Calculated properties

aqueous-phase rupture of the Sn–O linkage by HCl in a tin-oxo photoresist modeled as the cluster Sn(CH3)(OH)2-OSn(OH)2CH3, via initial addition of the incoming ligand to the metal, 1 M etchant as a preformed complex, 3 added explicit waters by r2SCAN-D4/SMD//B3LYP-D4 (remark: this method missed its lab check; includes the metal's uptake of water; the metal may hold too few waters; forms with a further bridge, which can be much lower, were left out) -> relative Gibbs energy of the pre-reactive complex (25 °C, separated reactants as zero) -50.8 kJ mol⁻¹, first transition-state free energy referenced to the reactants at infinite separation (tin–chlorine bond formation, 25 °C) -33.9 kJ mol⁻¹
gas-phase oxidative addition MoHCp(CO)2 + N2H4 → MoH(NH2)2Cp(CO)2 by r2SCAN-D4 on a saddle from the learned potential OrbMol-v2 (remark: not checked against measurements; DFT didn't confirm this saddle) -> singlet TS electronic energy with respect to the isolated reactants 66.4 kJ mol⁻¹
a-InZnO (In:Zn = 1:1), O atom (bonded to 2 In and 2 Zn; 3.41 Å from the defect) at interstitial H (charge -1; as a hydroxyl; nearest metals In at 2.5 Å, In at 2.5 Å, In at 2.7 Å, Zn at 2.8 Å and In at 2.9 Å) by r²SCAN (remark: such values missed their lab check; a learned potential made the glass; it may ionize in a larger cell; metals trap two of the electrons, and in HSE06 such forms are almost never as stable as charge +1) -> nuclear quadrupole coupling constant C_Q of ¹⁷O 4.48 MHz, ηQ 0.61
InAlP2 (P-4m2), As on In's site by r2SCAN with HSE06 band edges (remark: such peaks were too low in GaN) -> Eem (radiative e⁻ capture, initial charge +1) 0.99 eV
amorphous indium gallium zinc oxide with an atomic ratio of In:Ga:Zn = 10:1:1, In atom (bonded to 5 O; 3.18 Å from the defect) at an O vacancy holding one H (charge -1; as H on metal; the missing O was bonded to 4 In; nearest metals In at 1.7 Å, In at 1.9 Å, In at 2.6 Å, In at 2.6 Å and In at 4.0 Å) by HSE06 on r2SCAN geometries (remark: such values missed their lab check, which had only other elements; a learned potential made the glass; it may ionize in a larger cell; metals trap two of the electrons, and in HSE06 such forms are almost never as stable as charge +1) -> ¹¹⁵In quadrupolar coupling constant C_Q -161 MHz
amorphous H12Si108 (a-Si:H, 10 at.% H), one Xe atom, lowest-energy site in one cell, centered 2.13 Å from the nearest atom of the pristine glass, shortest contact Xe–H 2.62 Å by PBE0-D3(BJ) on r2SCAN+rVV10 geometries (remark: not checked against measurements; a learned potential made the glass) -> solution energy (relative to the free gas, negative if bound) 0.35 eV
freestanding monolayer 2H-MoTe2 with NH2 at the Te site by rev-vdW-DF2 -> q at EF = E_VBM + Eg/2 1 e
α-quartz SiO2(0001), F coverage 9.7 nm⁻², following replacement of 4.2 O nm⁻² with 2 F per replaced O, surface unit cell of 1.44 nm² by HSE06//r2SCAN+rVV10 -> valence band maximum of the slab's upper half relative to vacuum -10.58 eV, LUMO energy of the top half of the slab with respect to the vacuum level -1.87 eV
clean Ru(0001), band of the bend of CH bonded to two C, Pt and Ru (mixed with the C-C stretch of CH bonded to two C, Pt and Ru; C-C stretch of CH2 bonded to C and Ru; the 4th highest in wavenumber of 8 such; one mode per cell) at the reacting site after the step Pt(MeCp)Me3 → C9H15Pt* + H* (Pt(MeCp)Me3 dissociates at a C-H bond of the ring's methyl), 1.0 nm² supercell by r2SCAN+rVV10 (remark: the product may have lower forms) -> weight of the assigned motion in the band 42 %
amorphous indium gallium zinc oxide with an atomic ratio of In:Ga:Zn = 2:3:1, Ga atom (bonded to 4 O; 3.31 Å from the defect) at an O vacancy (charge +2; the missing O was bonded to 2 In, 1 Ga and 1 Zn; nearest metals In at 2.1 Å, Ga at 2.2 Å, In at 2.3 Å, Zn at 2.6 Å and In at 3.2 Å) by r²SCAN (remark: such values missed their lab check; a learned potential made the glass) -> ⁷¹Ga C_Q -12.5 MHz, ηQ 0.27
wurtzite GaN with In on 16.7% of the cation sites, (0001) film at +2% biaxial strain, one quasi-random Ga40In8N48 cell, uniform polarization reversal through the layered hexagonal structure by r²SCAN (remark: not checked against measurements) -> polarization reversal barrier 456.0 meV per formula unit, ΔE(reversed − initial), same dopant site occupancy 0.1 meV per formula unit, c-axis spontaneous polarization, half the polarization change on switching 120.8 μC cm⁻²
O at the bcc W Σ19(116)[1-10] STGB, interstitial, 1.62 solute atoms/nm² by LAK + Landauer transport (remark: the same calculation in r2SCAN missed its lab check on pure metals' clean boundaries; the functionals differ widely on the added resistance; may not be converged) -> ΔRA relative to the clean boundary -0.070 fΩ m², resistance–area product (RA) 1.50 fΩ m², average electron reflection coefficient 53.7 %, Landauer conductance per unit area 0.3581 ×10¹⁵ S/m²
4H-SiC (P63mc), Ga on Si's site next to S on C's site, in its lowest form at each charge by r²SCAN (remark: not checked against measurements) -> V_rel (q = 0) 14.1 Å³, slope of the defect formation energy versus biaxial strain in the (001) plane (tensile positive) for charge state 0 -398 meV/%, minimum ∂E_form/∂ε over orientations, uniaxial tension along [100] with lateral relaxation, charge state 0 -164 meV/%, rate of change of the formation energy with uniaxial-stress tensile strain along [100], q = 0, highest value over orientations -150 meV/%
short-circuited ZrN(111)/HfO2(001)/ZrN(111) capacitor with a polar Pca2_1 film and N-terminated electrodes, 8 cation layers, rock-salt ZrN strained to match the film, abrupt interfaces, single domain, polarization referenced to cubic fluorite by HSE06 band edges on the r2SCAN+rVV10 line-up (remark: this method missed its lab check; the electrode is strained by up to 6.9%; an electrode reconstructed) -> depth of the valence-band maximum below the electrode Fermi level (P toward the interface) 1.79 eV
bixbyite In2O3, Na atom occupying an In lattice site (Na(In)), In site with O coordination number 6 and average bond distance 2.18 Å, supercell moment 1 μB for charge -1, 0 μB for charge -2 by HSE06 (remark: one charge is never the lowest (negative U); the host also self-traps holes; such energies were too low in their lab check) -> vertical hole photoionization energy of the defect in charge state -1 2.32 eV
MgO, Ti atom occupying a Mg lattice site neighboring a N atom occupying an O lattice site (Ti(Mg)–N(O)), charge 0, spin 1/2, about C4v symmetry, nucleus: Ti with 1 N at 1.89 Å and 5 O at 2.13 to 2.20 Å, part of the defect and with the most spin by HSE06 (remark: not checked against measurements) -> CQ(⁴⁷Ti) 5.93 MHz, quadrupolar asymmetry parameter ηQ 0.00